Within RPBE at r²SCAN's lattice, the N_O-Ge_Y complex in cubic Y2O3 (space group Ia-3) (C1 geometry, q = -2) is found to have a N–Ge bond length at the defect of 1.882 angstrom.